DFT results

carbon-doped oxide (SiCOH) with one CH3 per Si (amorphous Si₂₂C₂₂O₃₃H₆₆ model), reaction Si-CH3 + HBr → Si-Br + CH4 of one molecule with one Si-CH3 bond, at one 1.84 Å bond picked as typical, with the attacked Si bonded to 3 O and 1 C, and the leaving C to 3 H and 1 Si at angles of 109°, 112° and 112° to the bond
functional: rev-vdW-DF2 on r2SCAN+rVV10 geometries
remark: not checked against measurements; the glass is a bond-switching model
energy of the pre-reaction complex relative to the gas-phase molecule and the bare glass: -0.50 eV

amorphous Na2Si2O5, reaction Si-O + HF → Si-F + H-O of one molecule with one Si-O bond, at one 1.67 Å bond picked as typical, with the attacked Si bonded to 4 O, and the leaving O to 2 Si at an angle of 128° to the bond
functional: r2SCAN+rVV10
remark: not checked against measurements; a learned potential made the glass; other bonds change too; the search is unsure in glasses with a metal
energy of the pre-reaction complex relative to the gas-phase molecule and the bare glass: -1.08 eV

a-As₂Se₃, reaction Se-Se + HCl → Se-Cl + H-Se of one molecule with one Se-Se bond, at one 2.36 Å bond picked for a low transition state, with the attacked Se bonded to 1 Se and 1 As, and the leaving Se to 1 Se and 1 As at an angle of 99° to the bond
functional: r2SCAN+rVV10
remark: not checked against measurements; a learned potential made the glass
energy of the pre-reaction complex relative to the gas-phase molecule and the bare glass: 0.21 eV

hydrogenated amorphous silicon carbide (SiC:H) with 42% H (modelled as Si40C44H60), reaction Si-H + H2S → Si-SH + H2 of one molecule with one Si-H bond, at one 1.48 Å bond picked as typical, with the attacked Si bonded to 1 H, 1 C and 2 Si, and the leaving H to 1 Si
functional: r2SCAN+rVV10
remark: not checked against measurements; the glass is a bond-switching model
energy of the pre-reaction complex relative to the gas-phase molecule and the bare glass: 0.08 eV